Compound & Method & Result \\
\hline
Ag(100) (Fm$\bar{3}$m) on top of ZrC(100) (Fm$\bar{3}$m) & r²SCAN+rVV10 & interfacial work of separation 1.77 J m-2; shortest film–substrate distance 2.28 Å; contact potential difference Φ(Ag) − Φ(ZrC) 0.0923 eV \\
HfIr$_{3}$(100) (Pm$\bar{3}$m) on top of Cu(100) (Fm$\bar{3}$m), coincidence cell 2 & r²SCAN+rVV10 & interfacial work of separation 3.92 J m-2; shortest film–substrate distance 2.41 Å; contact potential difference Φ(HfIr$_{3}$) − Φ(Cu) 0.645 eV \\